Calculated properties

crystal; case; method; remark; C_Q(¹⁷O) [MHz]
amorphous indium gallium oxide with an atomic In:Ga ratio of 1:5; "O atom (bonded to 3 Ga; 2.38 Å from the defect) at an O vacancy holding two H (charge 0; as two H on metals; the missing O was bonded to 3 Ga; nearest metals Ga at 1.9 Å, Ga at 1.9 Å, Ga at 2.1 Å, Ga at 3.1 Å and Ga at 3.6 Å)"; LAK on r2SCAN geometries; "such values missed their lab check; a learned potential made the glass"; 5.75
amorphous phase of In-Ga-Zn-O with 2:3:1 cation stoichiometry; "O atom (bonded to 1 In, 1 Ga and 2 Zn; 2.91 Å from the defect) at interstitial H (charge -1; as a hydroxyl; nearest metals Zn at 2.4 Å, Zn at 2.5 Å, In at 2.6 Å, Ga at 2.9 Å and Ga at 3.3 Å)"; HSE06 on r2SCAN geometries; "such values missed their lab check; a learned potential made the glass; metals trap two of the electrons, and in HSE06 such forms are almost never as stable as charge +1; includes a lasting rearrangement of the glass; the sign means little, as η is near 1"; -1.41
amorphous Ga-Zn oxide (Ga:Zn = 2:1); "O atom (bonded to 1 Ga and 2 Zn; 3.06 Å from the defect) at an O vacancy holding one H (charge -1; as H on metal; the missing O was bonded to 3 Ga; nearest metals Ga at 1.5 Å, Ga at 2.0 Å, Zn at 2.7 Å, Ga at 2.8 Å and Zn at 3.4 Å)"; HSE06 on r2SCAN geometries; "such values missed their lab check; a learned potential made the glass; metals trap two of the electrons"; 4.61